aqueous peracetic acid oxidation of the Si-Ge bond in a Si(OSiH₃)(GeH₃)₂-GeH₃ cluster representing SiGe with a native oxide layer, microsolvated by 3 additional waters, 1 mol/L etchant, concerted oxidation by ωB97M-V/C-PCM//B3LYP-D4 (remark: this method missed its lab check) => relative Gibbs energy of the pre-reactive complex (25 °C, separated reactants as zero) 33.5 kJ mol⁻¹, Gibbs energy of the transition state relative to the separated reactants (Si-O forms, Ge-O forms, Si-Ge breaks, O-O breaks and H transfer, 25 °C) 115.6 kJ/mol, Gibbs energy ΔG of the post-reactive complex relative to the reactants at infinite separation (25 °C) -417.0 kJ mol⁻¹
aqueous oxidation of the Si-H bond of Si(SiH3)(CH3)(OH)-H (a cluster model of silicon with carbon) by H2O2, multistep oxidation in 1 M etchant with 3 extra explicit solvent waters by PBE0-D3(BJ)/SMD//B3LYP-D4 (remark: this method missed its lab check) => relative Gibbs energy of the pre-reactive complex (25 °C, separated reactants as zero) 19.6 kJ mol⁻¹, Gibbs free energy of the intermediate (adduct) relative to the separated reactants at 25 °C 89.4 kJ mol⁻¹, ΔG‡ of TS2 for H transfer with O–H formation, Si–H cleavage and O–O cleavage at 25 °C, measured from the separated reactants 104.8 kJ mol⁻¹, Gibbs energy ΔG of the post-reactive complex relative to the reactants at infinite separation (25 °C) -425.5 kJ mol⁻¹
Si-N bond scission by aqueous HF in Si(NH₂)₂(OH)-NHSiH₃ (a model cluster for Si3N4), with 3 extra explicit water molecules and 1 M etchant, via an associative route by ωB97M-V/C-PCM//B3LYP-D4 (remark: this method missed its lab check) => relative Gibbs energy of the pre-reactive complex (25 °C, separated reactants as zero) -1.2 kJ mol⁻¹, G(TS1) − G(separated reactants) for Si–O formation at 25 °C 20.0 kJ mol⁻¹, ΔG for forming the first intermediate, an adduct, from the separate reactants at 25 °C 1.5 kJ mol⁻¹, ΔG(separated reactants → adduct Int2) at 25 °C -6.4 kJ mol⁻¹, G(TS3, 3 H transfers) − ΣG(isolated reactants) at 25 °C 22.6 kJ mol⁻¹, ΔG(separated reactants → adduct IM3) at 25 °C -38.1 kJ mol⁻¹
aqueous cleavage of the Si-Si bond of Si(OSiH3)(SiH3)2-SiH3 (a cluster model of silicon under its native oxide) by water, in neat water with 3 additional explicit waters, associative route by r²SCAN-D4/SMD//B3LYP-D4 (remark: this method missed its lab check) => relative Gibbs energy of the pre-reactive complex (25 °C, separated reactants as zero) 24.7 kJ mol⁻¹, relative Gibbs free energy of TS1 (Si-O bond forming and 2 H transfers, 25 °C, separated reactants set to zero) 87.1 kJ mol⁻¹, ΔG for forming the first intermediate, an adduct, from the separate reactants at 25 °C 87.5 kJ mol⁻¹, G_rel of the second TS (Si–Si bond rupture, 25 °C, zero at the isolated reactants) 106.5 kJ mol⁻¹, G_rel of intermediate 2 after bond scission and attachment of a new group to the center (25 °C, reference: separated reactants) 93.4 kJ mol⁻¹, Gibbs energy ΔG of the post-reactive complex relative to the reactants at infinite separation (25 °C) -63.0 kJ mol⁻¹
bond-breaking attack of aqueous OH⁻ on the Si–Cl bond of a Si(OSiH₃)(OH)₂-Cl cluster modeling a residual Cl impurity in SiO₂, direct reaction in 1 M etchant without forming an adduct, 3 extra explicit solvent waters by r²SCAN-D4/SMD//B3LYP-D4 (remark: this method missed its lab check) => relative Gibbs energy of the pre-reactive complex (25 °C, separated reactants as zero) -35.2 kJ mol⁻¹, ΔG(separated reactants → TS, 25 °C) for concerted Si–O formation and Si–Cl cleavage 14.3 kJ mol⁻¹, Gibbs energy ΔG of the post-reactive complex relative to the reactants at infinite separation (25 °C) -120.4 kJ mol⁻¹
aqueous cleavage of the Si-O bond of Si(OH)-O at a corner of the prism Si6O9, on the edge between its two triangles, whose other corners bear H (a cluster model of SiO2) by water, in neat water with 3 additional explicit waters, associative route by LC-ωPBE-D3(BJ)/SMD//B3LYP-D4 (remark: this method missed its lab check) => relative Gibbs energy of the pre-reactive complex (25 °C, separated reactants as zero) 15.2 kJ mol⁻¹, G(TS1) − G(separated reactants) for Si–O formation at 25 °C 50.2 kJ mol⁻¹, ΔG for forming the first intermediate, an adduct, from the separate reactants at 25 °C 43.4 kJ mol⁻¹, ΔG(separated reactants → adduct Int2) at 25 °C 73.9 kJ mol⁻¹, free-energy change from the separated reactants to the third transition state at 25 °C (breaking of the Si-O bond and transfer of 2 H) 94.9 kJ mol⁻¹, Gibbs energy ΔG of the post-reactive complex relative to the reactants at infinite separation (25 °C) 15.0 kJ mol⁻¹
silicon oxidation by aqueous HOCl in the cluster approximation (Si-Si bond of SiH(SiH₃)₂-SiH₃), microsolvated by 3 additional waters, 1 mol/L etchant, concerted oxidation by r²SCAN-D4/SMD//B3LYP-D4 (remark: this method missed its lab check) => relative Gibbs energy of the pre-reactive complex (25 °C, separated reactants as zero) 30.1 kJ mol⁻¹, Gibbs energy of the transition state relative to the separated reactants (2 Si-O bonds form, Si-Si breaks and O-Cl breaks, 25 °C) 67.0 kJ/mol, Gibbs energy ΔG of the post-reactive complex relative to the reactants at infinite separation (25 °C) -376.7 kJ mol⁻¹
aqueous cleavage of the Si-O bond of Si(CH3)3-OSi(OH)3 (a cluster model of a silylated oxide or low-k film) by water (helped by HF), direct reaction in 1 M etchant without forming an adduct, 3 extra explicit solvent waters by PBE0-D3(BJ)/SMD//B3LYP-D4 (remark: this method missed its lab check) => relative Gibbs energy of the pre-reactive complex (25 °C, separated reactants as zero) 18.7 kJ mol⁻¹, Gibbs energy of the transition state relative to the separated reactants (Si-O forms, Si-O breaks and H transfer, 25 °C) 109.4 kJ/mol, Gibbs energy ΔG of the post-reactive complex relative to the reactants at infinite separation (25 °C) 33.8 kJ mol⁻¹
dimer opening by HF₂⁻ in water at the Si-Si bond of SiF-Si (silicon cluster model: Si9 cage from Si(100), H-terminated), with 3 extra explicit water molecules and 1 M etchant, via an associative route by PBE0-D3(BJ)/SMD//B3LYP-D4 (remark: this method missed its lab check) => relative Gibbs energy of the pre-reactive complex (25 °C, separated reactants as zero) 32.3 kJ mol⁻¹, G(TS1) − G(separated reactants) for Si–F formation at 25 °C 51.9 kJ mol⁻¹, ΔG for forming the first intermediate, an adduct, from the separate reactants at 25 °C 34.7 kJ mol⁻¹, G_rel of the second TS (Si–Si bond rupture, 25 °C, zero at the isolated reactants) 47.5 kJ mol⁻¹, G_rel of intermediate 2 after bond scission and attachment of a new group to the center (25 °C, reference: separated reactants) 53.0 kJ mol⁻¹, ΔG(separated reactants → TS3, 25 °C) for Si–O formation coupled with 2 H transfers 67.7 kJ mol⁻¹
the aqueous oxidation of the Si-Si bond of Si(OSiH3)2(SiH3)-SiH3 (a cluster model of silicon under its native oxide) by peracetic acid, 3 further explicit waters, etchant at 1 mol/L, multistep oxidation by r²SCAN-D4/SMD//B3LYP-D4 (remark: this method missed its lab check) => relative Gibbs energy of the pre-reactive complex (25 °C, separated reactants as zero) 28.8 kJ mol⁻¹, relative Gibbs free energy of TS1 (Si-O bond forming and 3 H transfers, 25 °C, separated reactants set to zero) 59.6 kJ mol⁻¹, Gibbs free energy of the intermediate (adduct) relative to the separated reactants at 25 °C 64.2 kJ mol⁻¹, Gibbs free energy of TS2 (Si–O bond formation, Si–Si and O–O bond cleavage) relative to the separated reactants at 25 °C 48.4 kJ mol⁻¹, Gibbs energy ΔG of the post-reactive complex relative to the reactants at infinite separation (25 °C) -510.1 kJ mol⁻¹
Si(NHSiH₃)(OSiH₃)(OH)-OSiH₃ + OH⁻ reaction in water (Si–O cleavage, silicon oxynitride cluster model), with 3 extra explicit water molecules and 1 M etchant, via an associative route by r²SCAN-D4/SMD//B3LYP-D4 (remark: this method missed its lab check) => relative Gibbs energy of the pre-reactive complex (25 °C, separated reactants as zero) -13.5 kJ mol⁻¹, first transition-state free energy with respect to infinitely separated reactants (silicon–oxygen bond formation and hydrogen transfer, 25 °C) 32.7 kJ mol⁻¹, Gibbs free energy of the intermediate (adduct) relative to the separated reactants at 25 °C -2.2 kJ mol⁻¹, ΔG‡(TS2) with respect to the separated reactants for Si–O bond scission at 25 °C 21.8 kJ mol⁻¹, Gibbs energy ΔG of the post-reactive complex relative to the reactants at infinite separation (25 °C) -20.5 kJ mol⁻¹
the aqueous oxidation of the Si-Si bond of SiH2-SiH2 in the ring SiH2(SiH2)3 (a cluster model of amorphous silicon) by H2O2, 3 further explicit waters, etchant at 1 mol/L, one-step oxidation by ωB97M-V/C-PCM//B3LYP-D4 (remark: this method missed its lab check) => relative Gibbs energy of the pre-reactive complex (25 °C, separated reactants as zero) 27.8 kJ mol⁻¹, Gibbs energy of the transition state relative to the separated reactants (2 Si-O bonds form, Si-Si breaks, O-O breaks and 3 H transfers, 25 °C) 125.0 kJ/mol, Gibbs energy ΔG of the post-reactive complex relative to the reactants at infinite separation (25 °C) -508.9 kJ mol⁻¹
Ge-Ge bond oxidation by aqueous peracetic acid (Ge cluster model GeH₂(GeH₃)-GeH₃), microsolvated by 3 additional waters, 1 mol/L etchant, concerted oxidation by ωB97M-V/C-PCM//B3LYP-D4 (remark: this method missed its lab check) => relative Gibbs energy of the pre-reactive complex (25 °C, separated reactants as zero) 40.5 kJ mol⁻¹, Gibbs energy ΔG of the post-reactive complex relative to the reactants at infinite separation (25 °C) -311.4 kJ mol⁻¹
the aqueous cleavage of the Si-O bond of Si(OSiH3)(OH)2-OSiH3 (a cluster model of SiO2) by HF, 6 further explicit waters, etchant at 1 mol/L, associative path by ωB97M-V/C-PCM//B3LYP-D4 (remark: this method missed its lab check) => relative Gibbs energy of the pre-reactive complex (25 °C, separated reactants as zero) 31.0 kJ mol⁻¹, G(TS1) − G(separated reactants) for Si–F formation at 25 °C 68.1 kJ mol⁻¹, ΔG for forming the first intermediate, an adduct, from the separate reactants at 25 °C 50.7 kJ mol⁻¹, relative Gibbs energy of TS2 (2 H transfers, 25 °C, separated reactants = 0) 50.5 kJ mol⁻¹, ΔG(separated reactants → adduct Int2) at 25 °C 42.2 kJ mol⁻¹, Gibbs energy ΔG of the post-reactive complex relative to the reactants at infinite separation (25 °C) 21.0 kJ mol⁻¹
Ge–Si bond oxidation in GeH₂(SiH₃)-SiH₃ (SiGe cluster model) by aqueous H₂O₂, multistep oxidation in 1 M etchant with 3 extra explicit solvent waters by LC-ωPBE-D3(BJ)/SMD//B3LYP-D4 (remark: this method missed its lab check) => relative Gibbs energy of the pre-reactive complex (25 °C, separated reactants as zero) 28.8 kJ mol⁻¹, G_rel (intermediate, scissile bond intact, 25 °C, zero at separated reactants) 105.9 kJ mol⁻¹, Gibbs energy of the second transition state relative to the separated reactants (Ge-O forms, Ge-Si breaks, O-O breaks and 2 H transfers, 25 °C) 148.8 kJ/mol, Gibbs energy ΔG of the post-reactive complex relative to the reactants at infinite separation (25 °C) -391.0 kJ mol⁻¹
Ta-N bond-breaking reaction in wet etching of an oxidized tantalum nitride surface (modeled as the cluster TaO(OH)₂-NHTaO(OH)₂) by aqueous HCl, 3 further explicit waters, etchant at 1 mol/L, its parts already together by ωB97M-V/C-PCM//B3LYP-D4 (remark: this method missed its lab check; includes the metal's uptake of water; the metal may hold too few waters; forms with a further bridge, which can be much lower, were left out) => relative Gibbs energy of the pre-reactive complex (25 °C, separated reactants as zero) -149.5 kJ mol⁻¹, Gibbs energy ΔG of the post-reactive complex relative to the reactants at infinite separation (25 °C) -227.5 kJ mol⁻¹